First-principles data

Within transition-state theory on optB88-vdW//r²SCAN+rVV10 (no better than guessing on published processes), the initial uptake of tetrakis(dimethylamido)hafnium after the inhibitor acetylacetone (enol) (100 Pa; a layer with a one-molecule gap in each cell wherever it stays) on clean Mo(110) surface versus an a-HfO2 surface with 6.7 OH groups per nm² (precursor at 10 Pa) (remark: r2SCAN+rVV10 missed its lab check on sticking probabilities; first steps on ideal surfaces, not a film's selectivity; one patch of a glass that a learned potential made; the limits are for a further step that takes 1 s or no time; this approach missed its lab check on selectivity; uptake on HfO2 is rough; uptake on Mo(110) is rough) is found to have a lower limit of the common logarithm of the Mo(110)-to-HfO2 uptake-rate ratio at 150 °C of -3.7, a lower limit of the common logarithm of the Mo(110)-to-HfO2 uptake-rate ratio at 250 °C of -3.0, a lower limit of the common logarithm of the Mo(110)-to-HfO2 uptake-rate ratio at 350 °C of -2.4, a maximum log10 ratio of uptake rates, Mo(110) over HfO2, at 150 °C (upper bound) of 7.0, a maximum log10 ratio of uptake rates, Mo(110) over HfO2, at 250 °C (upper bound) of 5.7 and a maximum log10 ratio of uptake rates, Mo(110) over HfO2, at 350 °C (upper bound) of 4.8.